Relaxed structures from a DFT study of Sc on Ag's site at the 1/2⟨110⟩ edge dislocation in Ag (Fm-3m)

They can include metastable forms and reference structures, such as a clean host or a free molecule. Learned potentials proposed many of the starting structures, and made any amorphous part.

The defect in the dipole's cell (Ag743Sc), relaxed in PBEsol with the first 506 atoms held:
744
Lattice="44.7243 0 0 0.0742 28.0606 2.4825 0 0 9.93" pbc="T T T"
Ag 2.851 1.278 0.74
Ag 17.828 1.309 0.727
Ag 5.831 1.37 0.713
Ag 8.823 1.406 0.7
Ag 11.834 1.407 0.698
Ag 14.84 1.382 0.706
Ag 21.371 8.113 0.733
Ag 38.652 0.923 0.821
Ag 41.619 1.02 0.801
Ag 44.594 1.149 0.772
Ag 2.205 8.219 0.763
Ag 18.615 8.267 0.823
Ag 4.942 8.344 0.886
Ag 15.89 8.344 0.969
Ag 7.666 8.354 1.034
Ag 10.408 8.318 1.119
Ag 13.159 8.323 1.093
Ag 7.291 3.689 1.427
Ag 10.323 3.689 1.405
Ag 13.361 3.683 1.412
Ag 16.388 3.652 1.448
Ag 1.283 3.509 1.516
Ag 19.396 3.549 1.497
Ag 4.277 3.631 1.471
Ag 28.517 10.221 1.529
Ag 31.339 10.193 1.513
Ag 34.165 10.188 1.512
Ag 36.99 10.206 1.524
Ag 39.812 10.262 1.542
Ag 37.128 3.201 1.586
Ag 40.073 3.27 1.574
Ag 43.03 3.377 1.551
Ag 25.702 10.288 1.553
Ag 22.903 10.407 1.585
Ag 42.62 10.367 1.566
Ag 0.684 10.513 1.605
Ag 20.121 10.562 1.635
Ag 39.712 17.345 1.584
Ag 3.462 10.659 1.667
Ag 6.243 10.733 1.748
Ag 17.342 10.686 1.708
Ag 42.49 17.479 1.653
Ag 0.55 17.631 1.697
Ag 3.353 17.748 1.724
Ag 6.171 17.817 1.743
Ag 14.646 17.824 1.748
Ag 17.464 17.769 1.726
Ag 9.02 10.729 1.817
Ag 11.79 10.718 1.832
Ag 14.562 10.723 1.789
Ag 8.997 17.844 1.758
Ag 11.822 17.844 1.761
Ag 8.808 5.973 2.09
Ag 11.844 5.965 2.076
Ag 14.892 5.957 2.115
Ag 17.975 5.896 2.209
Ag 5.738 5.956 2.161
Ag 41.464 5.625 2.344
Ag 23.972 5.651 2.331
Ag 44.409 5.737 2.311
Ag 21.005 5.773 2.288
Ag 2.676 5.865 2.253
Ag 29.819 5.511 2.363
Ag 32.726 5.492 2.366
Ag 35.631 5.503 2.367
Ag 38.542 5.545 2.361
Ag 26.904 5.562 2.354
Ag 35.565 12.558 2.35
Ag 38.371 12.588 2.378
Ag 41.173 12.672 2.41
Ag 43.964 12.809 2.443
Ag 7.437 27.154 2.445
Ag 10.408 27.176 2.444
Ag 13.383 27.163 2.445
Ag 2.026 12.96 2.481
Ag 18.78 12.996 2.5
Ag 4.818 13.067 2.527
Ag 40.976 19.775 2.482
Ag 40.269 26.726 2.541
Ag 43.249 26.849 2.509
Ag 1.503 26.981 2.479
Ag 4.472 27.089 2.455
Ag 16.354 27.112 2.452
Ag 7.614 13.105 2.576
Ag 10.404 13.104 2.605
Ag 13.193 13.098 2.594
Ag 15.985 13.076 2.55
Ag 43.745 19.926 2.555
Ag 1.839 20.052 2.575
Ag 4.688 20.14 2.578
Ag 7.549 20.188 2.581
Ag 10.413 20.203 2.584
Ag 13.275 20.193 2.583
Ag 16.134 20.155 2.579
Ag 1.36 1.215 3.238
Ag 4.34 1.331 3.207
Ag 7.325 1.394 3.187
Ag 10.328 1.41 3.181
Ag 13.339 1.399 3.183
Ag 16.335 1.353 3.197
Ag 31.307 7.837 3.17
Ag 34.17 7.833 3.171
Ag 25.595 7.933 3.179
Ag 28.447 7.867 3.174
Ag 37.033 7.854 3.174
Ag 39.893 7.911 3.177
Ag 22.768 8.042 3.195
Ag 42.737 8.008 3.181
Ag 0.821 8.142 3.21
Ag 39.749 14.986 3.238
Ag 40.134 0.966 3.295
Ag 43.105 1.082 3.269
Ag 19.987 8.192 3.252
Ag 3.578 8.291 3.299
Ag 42.539 15.107 3.282
Ag 0.601 15.26 3.319
Ag 17.251 8.322 3.375
Ag 6.304 8.363 3.445
Ag 3.395 15.386 3.351
Ag 17.415 15.407 3.36
Ag 6.198 15.457 3.383
Ag 9.004 15.478 3.409
Ag 11.808 15.476 3.415
Ag 14.612 15.46 3.395
Ag 0.195 22.325 3.434
Ag 3.134 22.431 3.405
Ag 6.052 22.502 3.391
Ag 8.961 22.537 3.387
Ag 11.866 22.54 3.388
Ag 14.774 22.515 3.392
Ag 14.527 8.338 3.522
Ag 41.941 22.197 3.485
Ag 9.034 8.334 3.572
Ag 11.785 8.315 3.603
Ag 5.781 3.67 3.93
Ag 8.806 3.692 3.894
Ag 11.843 3.686 3.887
Ag 14.876 3.675 3.91
Ag 41.549 3.32 4.047
Ag 44.516 3.442 4.017
Ag 20.892 3.481 4.002
Ag 2.778 3.575 3.977
Ag 17.894 3.609 3.955
Ag 27.108 10.249 4.022
Ag 29.928 10.204 4.002
Ag 32.752 10.188 3.993
Ag 35.578 10.193 3.999
Ag 38.402 10.228 4.015
Ag 24.3 10.341 4.05
Ag 41.218 10.309 4.035
Ag 35.658 3.181 4.069
Ag 38.599 3.23 4.064
Ag 44.016 10.436 4.065
Ag 21.511 10.482 4.09
Ag 2.073 10.59 4.115
Ag 41.101 17.405 4.104
Ag 18.733 10.634 4.151
Ag 4.852 10.708 4.189
Ag 15.952 10.715 4.233
Ag 43.88 17.557 4.16
Ag 1.949 17.695 4.195
Ag 4.76 17.789 4.216
Ag 7.584 17.835 4.234
Ag 10.41 17.846 4.244
Ag 13.234 17.837 4.239
Ag 16.056 17.802 4.22
Ag 43.327 24.556 4.23
Ag 1.575 24.684 4.197
Ag 4.529 24.784 4.176
Ag 7.472 24.844 4.168
Ag 16.298 24.805 4.175
Ag 10.412 24.866 4.168
Ag 13.353 24.854 4.169
Ag 7.633 10.738 4.27
Ag 10.406 10.721 4.314
Ag 13.175 10.72 4.3
Ag 40.337 24.427 4.273
Ag 16.433 5.937 4.64
Ag 7.278 5.972 4.6
Ag 10.327 5.968 4.559
Ag 13.363 5.963 4.571
Ag 19.499 5.839 4.736
Ag 4.199 5.92 4.693
Ag 28.363 5.532 4.842
Ag 31.273 5.498 4.847
Ag 34.178 5.494 4.849
Ag 37.086 5.52 4.848
Ag 25.441 5.602 4.827
Ag 40.001 5.581 4.837
Ag 22.495 5.708 4.795
Ag 42.932 5.678 4.812
Ag 1.173 5.801 4.769
Ag 36.968 12.568 4.845
Ag 39.773 12.623 4.877
Ag 42.57 12.736 4.909
Ag 0.633 12.886 4.944
Ag 39.609 19.711 4.902
Ag 2.988 27.04 4.948
Ag 5.954 27.127 4.931
Ag 14.869 27.143 4.93
Ag 17.839 27.069 4.942
Ag 8.922 27.17 4.926
Ag 11.896 27.174 4.927
Ag 20.174 12.93 4.96
Ag 3.421 13.022 4.986
Ag 17.383 13.045 5.007
Ag 6.216 13.094 5.035
Ag 42.354 19.851 5.01
Ag 38.779 26.68 5.037
Ag 41.759 26.784 5.008
Ag 44.739 26.916 4.976
Ag 9.01 13.107 5.078
Ag 11.798 13.101 5.087
Ag 14.588 13.092 5.058
Ag 0.425 19.994 5.052
Ag 3.261 20.101 5.06
Ag 6.118 20.168 5.062
Ag 8.981 20.199 5.065
Ag 11.844 20.201 5.067
Ag 14.705 20.178 5.064
Ag 44.594 1.149 5.736
Ag 2.851 1.278 5.705
Ag 17.828 1.309 5.692
Ag 5.831 1.37 5.678
Ag 8.823 1.406 5.665
Ag 11.834 1.407 5.663
Ag 14.84 1.382 5.671
Ag 29.877 7.848 5.654
Ag 32.739 7.832 5.652
Ag 35.602 7.84 5.655
Ag 27.019 7.895 5.659
Ag 38.464 7.878 5.658
Ag 24.177 7.982 5.667
Ag 41.318 7.954 5.66
Ag 21.371 8.113 5.698
Ag 44.147 8.07 5.673
Ag 2.206 8.219 5.728
Ag 38.352 14.95 5.695
Ag 41.145 15.039 5.744
Ag 38.651 0.923 5.786
Ag 41.619 1.02 5.766
Ag 18.615 8.267 5.788
Ag 43.932 15.184 5.784
Ag 1.997 15.329 5.818
Ag 4.796 15.429 5.849
Ag 18.814 15.36 5.824
Ag 4.942 8.344 5.851
Ag 15.89 8.344 5.934
Ag 16.013 15.44 5.86
Ag 7.601 15.472 5.88
Ag 10.407 15.479 5.898
Ag 13.21 15.471 5.89
Ag 43.437 22.262 5.939
Ag 1.668 22.382 5.9
Ag 4.594 22.471 5.879
Ag 7.507 22.523 5.871
Ag 10.414 22.542 5.87
Ag 13.32 22.531 5.872
Ag 16.231 22.489 5.879
Ag 7.666 8.354 5.999
Ag 40.428 22.137 6.005
Ag 10.408 8.318 6.084
Ag 13.159 8.323 6.058
Ag 4.277 3.631 6.436
Ag 7.291 3.689 6.392
Ag 10.324 3.689 6.37
Ag 13.361 3.683 6.378
Ag 16.388 3.652 6.413
Ag 40.073 3.27 6.54
Ag 43.03 3.377 6.516
Ag 1.283 3.509 6.481
Ag 19.396 3.549 6.462
Ag 28.517 10.221 6.494
Ag 31.34 10.193 6.478
Ag 34.165 10.188 6.477
Ag 36.99 10.206 6.489
Ag 25.702 10.289 6.518
Ag 39.812 10.262 6.507
Ag 42.62 10.367 6.531
Ag 39.712 17.345 6.549
Ag 37.128 3.201 6.55
Ag 22.903 10.407 6.55
Ag 0.684 10.512 6.57
Ag 20.121 10.562 6.6
Ag 3.462 10.659 6.632
Ag 42.49 17.479 6.618
Ag 8.942 24.859 6.65
Ag 6.243 10.733 6.713
Ag 17.343 10.687 6.673
Ag 0.55 17.631 6.662
Ag 3.353 17.748 6.689
Ag 6.171 17.817 6.708
Ag 8.997 17.844 6.723
Ag 11.822 17.844 6.725
Ag 14.646 17.824 6.713
Ag 17.464 17.769 6.691
Ag 41.834 24.489 6.733
Ag 0.092 24.622 6.695
Ag 3.054 24.738 6.667
Ag 6.001 24.819 6.653
Ag 14.825 24.834 6.654
Ag 11.883 24.864 6.651
Ag 9.02 10.73 6.781
Ag 11.79 10.718 6.797
Ag 14.563 10.723 6.754
Ag 11.843 5.965 7.041
Ag 5.738 5.956 7.126
Ag 8.807 5.973 7.055
Ag 14.893 5.957 7.08
Ag 2.676 5.865 7.218
Ag 17.974 5.896 7.174
Ag 29.819 5.511 7.328
Ag 32.726 5.492 7.331
Ag 35.631 5.503 7.332
Ag 38.542 5.546 7.326
Ag 26.904 5.562 7.319
Ag 41.464 5.625 7.309
Ag 23.972 5.651 7.296
Ag 44.409 5.737 7.276
Ag 21.005 5.773 7.252
Ag 35.565 12.558 7.314
Ag 38.371 12.589 7.343
Ag 41.173 12.673 7.375
Ag 43.964 12.809 7.408
Ag 2.026 12.96 7.446
Ag 40.976 19.775 7.447
Ag 1.503 26.981 7.444
Ag 4.472 27.089 7.42
Ag 16.354 27.112 7.416
Ag 7.437 27.154 7.41
Ag 10.408 27.176 7.409
Ag 13.383 27.163 7.411
Ag 18.78 12.996 7.465
Ag 4.818 13.067 7.492
Ag 7.614 13.105 7.541
Ag 15.985 13.076 7.515
Ag 43.745 19.926 7.52
Ag 1.839 20.052 7.54
Ag 4.688 20.14 7.543
Ag 7.549 20.188 7.546
Ag 10.413 20.203 7.549
Ag 13.275 20.193 7.548
Ag 16.134 20.155 7.544
Ag 40.269 26.726 7.506
Ag 43.249 26.849 7.474
Ag 10.404 13.104 7.57
Ag 13.192 13.098 7.559
Ag 10.327 1.41 8.146
Ag 13.339 1.398 8.148
Ag 31.307 7.837 8.135
Ag 34.17 7.833 8.136
Ag 25.595 7.933 8.144
Ag 28.447 7.867 8.139
Ag 37.033 7.854 8.139
Ag 39.893 7.911 8.141
Ag 42.737 8.008 8.146
Ag 43.105 1.082 8.234
Ag 1.36 1.215 8.203
Ag 4.34 1.331 8.172
Ag 7.325 1.394 8.152
Ag 16.335 1.353 8.162
Ag 22.768 8.043 8.16
Ag 0.821 8.142 8.175
Ag 19.987 8.192 8.217
Ag 39.749 14.986 8.203
Ag 42.539 15.107 8.247
Ag 40.134 0.966 8.26
Ag 3.578 8.291 8.264
Ag 17.251 8.322 8.34
Ag 0.601 15.26 8.284
Ag 3.395 15.386 8.316
Ag 17.414 15.407 8.325
Ag 6.198 15.457 8.348
Ag 6.304 8.363 8.41
Ag 9.004 15.478 8.374
Ag 11.808 15.476 8.38
Ag 14.612 15.46 8.36
Ag 41.941 22.198 8.45
Ag 0.196 22.325 8.399
Ag 3.134 22.43 8.37
Ag 6.052 22.502 8.356
Ag 8.961 22.537 8.352
Ag 11.866 22.54 8.353
Ag 14.774 22.515 8.357
Ag 9.034 8.333 8.537
Ag 14.527 8.338 8.487
Ag 11.785 8.315 8.568
Ag 2.778 3.575 8.942
Ag 17.894 3.609 8.92
Ag 5.782 3.67 8.895
Ag 8.805 3.692 8.86
Ag 11.843 3.686 8.852
Ag 14.877 3.675 8.874
Ag 35.658 3.181 9.034
Ag 38.599 3.23 9.029
Ag 41.55 3.319 9.012
Ag 44.516 3.442 8.982
Ag 20.893 3.481 8.967
Ag 27.108 10.249 8.987
Ag 29.928 10.204 8.967
Ag 32.752 10.188 8.958
Ag 35.578 10.193 8.964
Ag 38.402 10.228 8.98
Ag 24.3 10.341 9.015
Ag 41.218 10.309 9
Ag 44.016 10.436 9.03
Ag 21.51 10.483 9.055
Ag 2.073 10.59 9.08
Ag 18.732 10.634 9.116
Ag 41.101 17.405 9.068
Ag 43.88 17.557 9.124
Ag 4.529 24.783 9.141
Ag 7.472 24.844 9.133
Ag 16.298 24.805 9.14
Ag 10.413 24.866 9.133
Ag 13.353 24.854 9.134
Ag 4.852 10.708 9.154
Ag 7.633 10.737 9.235
Ag 15.952 10.715 9.198
Ag 1.949 17.695 9.159
Ag 4.761 17.789 9.18
Ag 7.584 17.835 9.198
Ag 10.41 17.847 9.208
Ag 13.234 17.837 9.203
Ag 16.056 17.802 9.184
Ag 40.337 24.427 9.238
Ag 43.327 24.556 9.195
Ag 1.575 24.684 9.162
Ag 10.405 10.721 9.279
Ag 13.175 10.721 9.265
Ag 10.328 5.968 9.524
Ag 13.363 5.963 9.535
Ag 16.434 5.937 9.606
Ag 7.278 5.973 9.566
Ag 1.173 5.801 9.734
Ag 19.5 5.839 9.701
Ag 4.199 5.92 9.658
Ag 28.363 5.532 9.807
Ag 31.273 5.498 9.812
Ag 34.178 5.494 9.814
Ag 37.086 5.52 9.813
Ag 25.441 5.602 9.792
Ag 40.001 5.581 9.802
Ag 22.495 5.708 9.76
Ag 42.932 5.678 9.777
Ag 36.968 12.568 9.81
Ag 39.773 12.623 9.842
Ag 42.57 12.736 9.874
Ag 0.633 12.886 9.909
Ag 20.174 12.93 9.925
Ag 39.609 19.711 9.866
Ag 44.739 26.916 9.94
Ag 2.988 27.04 9.912
Ag 5.954 27.127 9.895
Ag 14.869 27.143 9.894
Ag 17.839 27.069 9.906
Ag 8.921 27.17 9.89
Ag 11.896 27.174 9.892
Ag 3.421 13.022 9.951
Ag 17.383 13.045 9.972
Ag 6.216 13.094 10
Ag 9.01 13.106 10.043
Ag 14.588 13.092 10.023
Ag 42.354 19.851 9.974
Ag 0.425 19.994 10.016
Ag 3.261 20.101 10.024
Ag 6.118 20.168 10.026
Ag 8.981 20.199 10.029
Ag 11.844 20.201 10.031
Ag 14.705 20.178 10.028
Ag 38.779 26.68 10.001
Ag 41.759 26.784 9.972
Ag 11.798 13.101 10.052
Ag 29.877 7.848 10.619
Ag 32.739 7.832 10.617
Ag 35.602 7.84 10.62
Ag 27.019 7.895 10.624
Ag 38.464 7.878 10.623
Ag 24.177 7.982 10.632
Ag 41.318 7.954 10.625
Ag 44.147 8.07 10.638
Ag 38.352 14.95 10.66
Ag 41.145 15.039 10.708
Ag 43.932 15.184 10.748
Ag 1.997 15.329 10.782
Ag 4.796 15.429 10.813
Ag 16.014 15.439 10.824
Ag 18.814 15.36 10.788
Ag 7.601 15.472 10.844
Ag 4.595 22.471 10.843
Ag 7.507 22.523 10.835
Ag 10.414 22.542 10.834
Ag 13.32 22.531 10.836
Ag 16.231 22.489 10.843
Ag 10.406 15.479 10.862
Ag 13.21 15.471 10.854
Ag 43.437 22.262 10.903
Ag 1.668 22.382 10.864
Ag 40.428 22.137 10.969
Ag 3.054 24.739 11.631
Ag 6.002 24.819 11.617
Ag 14.825 24.834 11.618
Ag 8.943 24.859 11.614
Ag 11.883 24.864 11.615
Ag 41.834 24.489 11.697
Ag 0.092 24.622 11.659
Ag 26.769 0.944 0.812
Ag 29.737 0.879 0.822
Ag 32.719 0.868 0.828
Ag 35.686 0.871 0.827
Ag 23.787 1.064 0.793
Ag 20.811 1.189 0.76
Ag 22.382 3.417 1.54
Ag 28.305 3.218 1.577
Ag 31.246 3.175 1.583
Ag 34.19 3.174 1.587
Ag 25.355 3.296 1.564
Ag 25.83 17.364 1.591
Ag 23.056 17.519 1.655
Ag 20.269 17.665 1.699
Ag 32.772 19.716 2.149
Ag 30.021 19.705 2.202
Ag 35.521 19.69 2.204
Ag 32.762 12.556 2.338
Ag 38.246 19.675 2.345
Ag 27.154 12.607 2.388
Ag 29.958 12.566 2.355
Ag 24.356 12.707 2.421
Ag 27.297 19.657 2.376
Ag 21.567 12.853 2.458
Ag 24.574 19.812 2.491
Ag 25.274 26.774 2.535
Ag 22.3 26.891 2.499
Ag 19.325 27.016 2.47
Ag 21.804 19.963 2.553
Ag 18.983 20.079 2.573
Ag 31.292 26.644 2.573
Ag 34.29 26.628 2.569
Ag 37.287 26.649 2.563
Ag 28.275 26.669 2.551
Ag 19.319 1.254 3.226
Ag 28.583 14.943 3.195
Ag 31.374 14.931 3.155
Ag 34.162 14.928 3.152
Ag 36.955 14.931 3.187
Ag 25.787 15.008 3.246
Ag 28.253 0.91 3.295
Ag 31.223 0.864 3.305
Ag 34.201 0.861 3.31
Ag 37.17 0.891 3.308
Ag 25.283 0.996 3.284
Ag 22.304 1.12 3.26
Ag 22.998 15.146 3.288
Ag 20.212 15.299 3.325
Ag 20.62 22.359 3.43
Ag 17.69 22.454 3.402
Ag 23.581 22.235 3.468
Ag 26.615 22.106 3.571
Ag 38.898 22.092 3.568
Ag 29.761 22.072 3.674
Ag 32.796 22.068 3.668
Ag 35.825 22.06 3.653
Ag 32.772 17.315 3.919
Ag 35.544 17.298 3.947
Ag 23.872 3.352 4.036
Ag 27.222 17.308 4.046
Ag 30.002 17.304 3.956
Ag 38.322 17.308 4.024
Ag 26.831 3.249 4.057
Ag 29.776 3.189 4.066
Ag 32.717 3.169 4.067
Ag 24.445 17.438 4.108
Ag 21.666 17.597 4.162
Ag 18.869 17.723 4.195
Ag 22.214 24.597 4.224
Ag 19.248 24.717 4.191
Ag 34.304 24.345 4.345
Ag 28.221 24.352 4.286
Ag 31.274 24.353 4.345
Ag 37.33 24.352 4.317
Ag 25.202 24.459 4.262
Ag 31.402 19.713 4.643
Ag 34.153 19.708 4.645
Ag 31.36 12.559 4.825
Ag 34.163 12.554 4.823
Ag 28.667 19.686 4.755
Ag 36.886 19.671 4.753
Ag 25.753 12.649 4.887
Ag 28.556 12.581 4.851
Ag 22.96 12.776 4.922
Ag 25.941 19.734 4.919
Ag 23.194 19.89 5.013
Ag 20.397 20.026 5.05
Ag 29.768 26.636 5.04
Ag 26.782 26.7 5.021
Ag 23.794 26.821 4.999
Ag 20.811 26.956 4.968
Ag 17.56 20.122 5.059
Ag 32.786 26.628 5.055
Ag 35.792 26.633 5.052
Ag 32.769 14.93 5.63
Ag 35.558 14.926 5.648
Ag 20.812 1.188 5.725
Ag 29.979 14.932 5.655
Ag 27.184 14.961 5.709
Ag 26.769 0.943 5.776
Ag 29.736 0.878 5.786
Ag 32.71 0.857 5.788
Ag 35.685 0.87 5.792
Ag 23.796 1.054 5.754
Ag 24.392 15.072 5.751
Ag 21.606 15.226 5.79
Ag 22.102 22.3 5.931
Ag 19.153 22.411 5.896
Ag 25.079 22.167 5.994
Ag 28.185 22.082 6.084
Ag 37.358 22.067 6.098
Ag 31.292 22.067 6.156
Ag 34.3 22.064 6.153
Ag 31.391 17.311 6.41
Ag 34.16 17.307 6.408
Ag 28.305 3.216 6.544
Ag 31.246 3.173 6.548
Ag 25.355 3.294 6.53
Ag 22.385 3.413 6.503
Ag 28.615 17.309 6.476
Ag 36.932 17.295 6.465
Ag 34.188 3.17 6.55
Ag 25.833 17.372 6.559
Ag 23.057 17.519 6.621
Ag 20.27 17.665 6.662
Ag 23.713 24.526 6.726
Ag 20.73 24.66 6.689
Ag 17.771 24.766 6.664
Ag 29.736 24.346 6.799
Ag 32.783 24.348 6.833
Ag 35.819 24.343 6.817
Ag 26.716 24.404 6.755
Ag 38.837 24.379 6.778
Ag 32.78 19.716 7.113
Ag 30.036 19.692 7.162
Ag 35.523 19.689 7.171
Ag 29.958 12.564 7.32
Ag 32.763 12.552 7.302
Ag 27.308 19.692 7.317
Ag 38.248 19.675 7.31
Ag 27.153 12.605 7.354
Ag 24.355 12.706 7.387
Ag 21.567 12.854 7.422
Ag 19.324 27.016 7.436
Ag 24.578 19.81 7.458
Ag 21.804 19.962 7.521
Ag 18.983 20.079 7.538
Ag 31.27 26.625 7.53
Ag 34.288 26.625 7.536
Ag 37.289 26.649 7.528
Ag 28.275 26.671 7.507
Ag 25.292 26.755 7.494
Ag 22.305 26.887 7.465
Ag 31.38 14.922 8.116
Ag 34.164 14.928 8.117
Ag 22.304 1.12 8.222
Ag 19.319 1.254 8.191
Ag 28.582 14.941 8.16
Ag 36.955 14.932 8.152
Ag 25.785 15.011 8.211
Ag 28.253 0.91 8.265
Ag 31.224 0.863 8.271
Ag 34.198 0.859 8.271
Ag 37.169 0.892 8.273
Ag 25.283 0.995 8.25
Ag 22.997 15.147 8.253
Ag 20.211 15.299 8.289
Ag 23.589 22.233 8.448
Ag 20.623 22.359 8.39
Ag 17.689 22.454 8.367
Ag 26.631 22.123 8.493
Ag 38.899 22.092 8.533
Ag 29.723 22.061 8.587
Ag 32.79 22.066 8.65
Ag 35.826 22.06 8.612
Ag 30.013 17.281 8.913
Ag 32.775 17.316 8.885
Ag 35.545 17.298 8.914
Ag 26.831 3.25 9.022
Ag 29.777 3.19 9.03
Ag 32.717 3.168 9.031
Ag 23.872 3.35 9
Ag 27.221 17.317 8.998
Ag 38.323 17.309 8.989
Ag 24.446 17.445 9.076
Ag 21.666 17.596 9.127
Ag 18.87 17.723 9.16
Ag 25.217 24.457 9.228
Ag 22.221 24.594 9.186
Ag 19.249 24.716 9.157
Ag 31.248 24.336 9.303
Ag 34.3 24.343 9.309
Ag 28.226 24.372 9.271
Ag 37.331 24.352 9.282
Ag 31.401 19.717 9.608
Ag 34.151 19.708 9.612
Ag 28.681 19.645 9.702
Ag 36.887 19.672 9.716
Ag 28.556 12.581 9.817
Ag 31.36 12.558 9.791
Ag 34.165 12.553 9.788
Ag 25.754 12.65 9.852
Ag 22.96 12.776 9.887
Ag 25.963 19.758 9.884
Ag 20.812 26.955 9.93
Ag 23.202 19.889 9.977
Ag 20.398 20.025 10.014
Ag 17.561 20.122 10.024
Ag 29.772 26.642 10.009
Ag 32.777 26.619 10.014
Ag 35.792 26.632 10.014
Ag 26.782 26.706 9.99
Ag 23.798 26.818 9.961
Ag 29.98 14.932 10.62
Ag 32.77 14.929 10.594
Ag 35.557 14.927 10.614
Ag 27.185 14.965 10.669
Ag 24.39 15.072 10.713
Ag 21.605 15.225 10.755
Ag 22.089 22.298 10.895
Ag 19.15 22.411 10.86
Ag 25.099 22.181 10.962
Sc 28.18 22.055 11.056
Ag 31.264 22.072 11.118
Ag 34.314 22.063 11.116
Ag 37.36 22.067 11.061
Ag 28.616 17.3 11.439
Ag 31.389 17.311 11.377
Ag 34.157 17.309 11.374
Ag 36.931 17.296 11.43
Ag 17.771 24.766 11.629
Ag 26.703 24.419 11.739
Ag 38.837 24.38 11.743
Ag 23.704 24.531 11.691
Ag 20.73 24.659 11.652
Ag 32.787 24.348 11.794
Ag 35.82 24.344 11.78
Ag 29.754 24.362 11.782
